- alpha-NiMoO4, Na replacing Mo (Na_Mo) (site 2 of 2), site fraction 1/4: PBEsol+DMFT largest screened d-shell local moment in the paramagnetic phase 1.795 μ_B, largest equal-time local magnetic moment of any d shell 1.859 μ_B
- MgRh2Ni in I-4m2: PBEsol+DMFT largest screened d-shell local moment in the paramagnetic phase 0.154 μ_B, largest equal-time local magnetic moment of any d shell 1.178 μ_B
- L12 Fe3Ga in Pm-3m, Hg replacing Ga (Hg_Ga), site fraction 1/8: PBEsol+DMFT largest screened d-shell local moment in the paramagnetic phase 1.836 μ_B, largest equal-time local magnetic moment of any d shell 2.355 μ_B
- CrGaSe3 in Cmc2_1, free-standing 2D crystal, 2L: PBEsol+DMFT largest screened d-shell local moment in the paramagnetic phase 3.247 μ_B, largest equal-time local magnetic moment of any d shell 3.444 μ_B
- Pd3Ni3Ge2Si in P31m, neutral Ge-on-Ni antisite (Ge_Ni), calculated in a cell of 27 atoms: PBEsol+DMFT largest screened d-shell local moment in the paramagnetic phase 0.026 μ_B, largest equal-time local magnetic moment of any d shell 0.960 μ_B
- orthorhombic BiCrO3, Sn replacing Bi (Sn_Bi), site fraction 1/8: PBEsol+DMFT (remark: not the ground state) largest screened d-shell local moment in the paramagnetic phase 2.899 μ_B, largest equal-time local magnetic moment of any d shell 3.042 μ_B
- Mo2FeB2 in P4/mbm, Al replacing B (Al_B), site fraction 1/12: PBEsol+DMFT largest screened d-shell local moment in the paramagnetic phase 1.728 μ_B, largest equal-time local magnetic moment of any d shell 2.265 μ_B
- FeIrB, (100) film, about 8 Å thick (on the ordered crystal's own axes), with Mn for the outermost Fe: PBEsol+DMFT largest screened d-shell local moment in the paramagnetic phase 3.891 μ_B, largest equal-time local magnetic moment of any d shell 3.993 μ_B
- FeNiZn2 in P4mm, neutral Fe-on-Zn antisite (Fe_Zn) (next to 4 Ni and 8 Zn), calculated in a cell of 32 atoms: PBEsol+DMFT largest screened d-shell local moment in the paramagnetic phase 1.965 μ_B, largest equal-time local magnetic moment of any d shell 2.392 μ_B
- MoMnCo2 in P4/mmm: PBEsol+DMFT largest screened d-shell local moment in the paramagnetic phase 0.988 μ_B, largest equal-time local magnetic moment of any d shell 2.194 μ_B
- CrNi6Sb in P4/mmm, Fe replacing Ni (Fe_Ni) (next to 2 Cr, 8 Ni and 2 Sb), site fraction 1/24: PBEsol+DMFT largest screened d-shell local moment in the paramagnetic phase 3.130 μ_B, largest equal-time local magnetic moment of any d shell 3.484 μ_B
- NiAgCu2 in I4/mmm, (100) surface plane, 7.5 Å thick: PBEsol+DMFT largest screened d-shell local moment in the paramagnetic phase 0.523 μ_B, largest equal-time local magnetic moment of any d shell 0.985 μ_B, QP mass enhancement 2.089
- Ti2V2CN3 in R-3m: PBEsol+DMFT largest screened d-shell local moment in the paramagnetic phase 0.673 μ_B, largest equal-time local magnetic moment of any d shell 1.879 μ_B
- CrMnIrSi in F-43m, (110) surface, 6.2 Å film: PBEsol+DMFT largest screened d-shell local moment in the paramagnetic phase 3.585 μ_B, largest equal-time local magnetic moment of any d shell 3.812 μ_B
- TiSnS2Se2 in P-3m1, Nb replacing Ti (Nb_Ti), site fraction 1/4: PBEsol+DMFT largest screened d-shell local moment in the paramagnetic phase 0.273 μ_B, largest equal-time local magnetic moment of any d shell 1.643 μ_B
- ScMnCo2C in P2/m, neutral vacant Co site (Va_Co), calculated in a cell of 30 atoms: PBEsol+DMFT largest screened d-shell local moment in the paramagnetic phase 1.435 μ_B, largest equal-time local magnetic moment of any d shell 2.284 μ_B
- YNiO3 in Pnma: PBEsol+DMFT largest screened d-shell local moment in the paramagnetic phase 0.661 μ_B, largest equal-time local magnetic moment of any d shell 1.382 μ_B, QP mass enhancement 2.879
- Mn3Au4 in I4/mmm, (110) surface plane, 4.7 Å thick: PBEsol+DMFT (remark: not the ground state) largest screened d-shell local moment in the paramagnetic phase 4.012 μ_B, largest equal-time local magnetic moment of any d shell 4.079 μ_B
- TaRu3Al2 in P4/mmm, Zr substituting for Ta, 1 in 4: PBEsol+DMFT largest screened d-shell local moment in the paramagnetic phase 0.089 μ_B, largest equal-time local magnetic moment of any d shell 1.447 μ_B
- Fe2CoSn3 in Cmmm: PBEsol+DMFT largest screened d-shell local moment in the paramagnetic phase 1.582 μ_B, largest equal-time local magnetic moment of any d shell 2.195 μ_B
- MnNiSn in P63/mmc, (11-20) surface, 6.5 Å film: PBEsol+DMFT largest screened d-shell local moment in the paramagnetic phase 3.761 μ_B, largest equal-time local magnetic moment of any d shell 3.860 μ_B
- MnBiVO5 in P1: PBEsol+DMFT largest screened d-shell local moment in the paramagnetic phase 4.822 μ_B, largest equal-time local magnetic moment of any d shell 4.841 μ_B
- VWMoMn in F-43m, neutral W-on-Mn antisite, 32-atom cell: PBEsol+DMFT largest screened d-shell local moment in the paramagnetic phase 0.250 μ_B, largest equal-time local magnetic moment of any d shell 1.990 μ_B
- WZn6 in Fm-3m, Mo replacing W (Mo_W), site fraction 1/4: PBEsol+DMFT largest screened d-shell local moment in the paramagnetic phase 0.404 μ_B, largest equal-time local magnetic moment of any d shell 1.710 μ_B
- Ni2Ge in P63/mmc: PBEsol+DMFT largest screened d-shell local moment in the paramagnetic phase 0.080 μ_B, largest equal-time local magnetic moment of any d shell 0.994 μ_B
- ordered CuS0.5Te0.5 in I-42d, (110) surface plane, 3.9 Å thick: PBEsol+DMFT largest screened d-shell local moment in the paramagnetic phase 0.031 μ_B, largest equal-time local magnetic moment of any d shell 0.417 μ_B, QP mass enhancement 1.007
- Mn2CoNi5 in P4/mmm, Ag replacing Mn (Ag_Mn) (next to 12 Ni), site fraction 1/8: PBEsol+DMFT largest screened d-shell local moment in the paramagnetic phase 3.505 μ_B, largest equal-time local magnetic moment of any d shell 3.668 μ_B
- Sr2PtNiO6 in R-3: PBEsol+DMFT largest screened d-shell local moment in the paramagnetic phase 0.253 μ_B, largest equal-time local magnetic moment of any d shell 1.287 μ_B
- CrPdP in P-62m: PBEsol+DMFT largest screened d-shell local moment in the paramagnetic phase 3.251 μ_B, largest equal-time local magnetic moment of any d shell 3.548 μ_B
- HfFeB4 in Cmmm, S replacing B (S_B) (site 2 of 3), site fraction 1/16: PBEsol+DMFT largest screened d-shell local moment in the paramagnetic phase 0.276 μ_B, largest equal-time local magnetic moment of any d shell 1.687 μ_B
- PtNiGe in P4/nmm: PBEsol+DMFT largest screened d-shell local moment in the paramagnetic phase 0.007 μ_B, largest equal-time local magnetic moment of any d shell 0.961 μ_B, QP mass enhancement 1.118
- Ba3Fe2SnO9 in P-3m1: PBEsol+DMFT largest screened d-shell local moment in the paramagnetic phase 3.869 μ_B, largest equal-time local magnetic moment of any d shell 4.018 μ_B